compound  space group  case  method  remark  result  lab value
beta-BiFeO3  -  at 6 GPa  r2SCAN  not the ground state  largest spin moment on one atom 4.137 μB  BiFeO3 (R3c) at ambient pressure: ordered moment = 3.8 μB (for Fe, approximate)
C4Cl4S3  P-1  at 2 GPa  GW (G0W0@PBE)  -  calculated smallest direct gap 4.067 eV  -
tetragonal NbAg3  P4/nmm  uniaxial strain ε = -0.5% along [001]  r2SCAN-L  -  calculated band gap 0.00 eV  -
tetragonal Au4Cu3Zn  I4/mmm  -  HSE06  -  energy of formation -0.14 eV/atom  -
Cd2Ta3O8  C2/m  -  r2SCAN  -  energy of formation -2.32 eV/atom  -
rhombohedral Ag3Mn3VS8  R-3m  -  PBEsol  -  volume 16.9 Å³/atom  -
hexagonal SrPtAg4  P-6m2  -  PBEsol  -  volume 20.1 Å³/atom  -
C20H8Se2  P21/c  -  LDA  -  calculated smallest direct gap 1.978 eV  -
tetragonal YHf2Al4  I4/mmm  biaxial ε_∥ = +1.6%, (001) plane  BEEF-vdW  -  volume 20.7 Å³/atom  -
orthorhombic UTcC2  Pnma  +1.5% [001]/[100] shear strain  mBEEF  -  density of states within about 0.4 eV of the Fermi level 1.228 states/eV per atom  -
cubic Ti3Ni  Pm-3n  -  AM05  -  density of states within about 0.2 eV of the Fermi level 1.333 states/eV per atom  -
monoclinic ordered TlBr0.8I0.2  C2/m  +3% (001) biaxial strain, out-of-plane dimension fixed  PET-OMAD-S (machine-learned potential)  -  energy relative to the unstrained cell 8.546 meV/atom; mean in-plane stress, positive in tension 1.162 GPa  -
monoclinic PtSeBr  C2/m  -  HSE06  -  calculated band gap 2.10 eV  -
trigonal ordered In0.5Al0.5P0.5Sb0.5  P3m1  -  HSE06  -  calculated band gap 0.76 eV  -
monoclinic C3Br5AuClN  P21/m  -  PET-OMAD-S+D3(BJ) (machine-learned potential)  doubtful: the cell's symmetry or starting geometry may have kept it from a lower structure  volume 22.8 Å³/atom  -
orthorhombic MnB4  Immm  +1.5% [001]/[100] shear strain  PBEsol  -  net moment 0.10 μB/atom  -
tetragonal CH4N2Se  P-421m  biaxial ε_∥ = +3%, (001) plane  r2SCAN+D4  doubtful  hole mass (harmonic mean over directions) 2.452 m_e  -
AgCu  P4/mmm  -2% uniaxial strain along [100]  BEEF-vdW  doubtful: the k-mesh, or the interpolation on it, may be too coarse  density of states within about 0.2 eV of the Fermi level 0.297 states/eV per atom  -
hexagonal FeTiAs  P-62m  -  TM  -  net moment 0.67 μB/atom  -
rhombohedral Mg4PdHg2  R-3m  -  HISS  -  bulk modulus 56 GPa  -
Ti7Rh6  R-3m  -  r2SCAN  -  density 7.905 g/cm³; mean distance to the nearest neighbour 2.542 Å; lattice constant a 5.259 Å; lattice constant c 25.07 Å; mean distance from the Ti site to its first shell of neighbours 2.910 Å  -
TaNb2W4Ru  R-3m  -  MACE-MPA-0 (machine-learned potential)  -  elastic constant C44 101.5 GPa; Poisson's ratio (Hill average) 0.344; longitudinal speed of sound in a polycrystal 5.209 km/s; transverse speed of sound in a polycrystal 2.538 km/s; elastic Debye temperature 333.6 K  -
tetragonal K2CaH4  I4/mmm  -  r2SCAN  -  volume 19.6 Å³/atom  -
trigonal Fe2Ga2S5  P-3m1  -  LDA  not the ground state  calculated smallest direct gap 0.375 eV  -
tetragonal XeF2  I4/mmm  uniaxial strain ε = -1.5% along [001]  PET-MAD-S 1.6+D3(BJ) (machine-learned potential)  -  volume 20.2 Å³/atom  -
tetragonal YCo2Ge2  I4/mmm  -  r2SCAN  -  lowest optical phonon at the zone centre (negative if imaginary) 143.1 cm⁻¹  -
ZnIn4P4Se  R3m  -  r2SCAN  -  energy of formation -0.45 eV/atom  -
orthorhombic MgBeSnPbP4  Ama2  -  SG4  -  energy of formation -0.06 eV/atom  -
tetragonal CoPt2  I41/amd  NM calculation  r2SCAN  -  volume 13.7 Å³/atom  -
tetragonal Sr2HfNiO6  P4/mmm  biaxial ε_∥ = -2.25%, (110) plane  r2SCAN  -  lattice constant a 4.003 Å; lattice constant c 7.589 Å; density 6.948 g/cm³; mean distance to the nearest neighbour 2.068 Å; shortest distance from Sr to its first shell of neighbours 2.661 Å; longest distance from Sr to its first shell of neighbours 2.885 Å  -
triclinic C10H6Br2AgI4N2  P-1  at 1 GPa  LDA  -  volume 16.0 Å³/atom  -
cubic LuNiZn4  F-43m  in the LuRuZn4 lattice  PBEsol  -  density of states within about 0.2 eV of the Fermi level 0.608 states/eV per atom  -